First-principles data

Within transition-state theory on optB88-vdW//r2SCAN+rVV10 (no better than guessing on published processes), the initial uptake of MoOF4 with no inhibitor on bare W(110) versus amorphous Si3N4 with 4.3 NH2 and 4.3 NH per nm² (precursor at 10 Pa) (remark: r2SCAN+rVV10 missed its lab check on sticking probabilities; first steps on ideal surfaces, not a film's selectivity; one patch of a glass that a learned potential made; the slab has a lower form; this approach missed its lab check on selectivity; uptake on W(110) may be too high) is found to have a log10 of the uptake rate on W(110) over that on Si3N4 (250 °C) of 0.0, a log10 of the uptake rate on W(110) over that on Si3N4 (400 °C) of 0.0 and a log10 of the uptake rate on W(110) over that on Si3N4 (550 °C) of 0.0.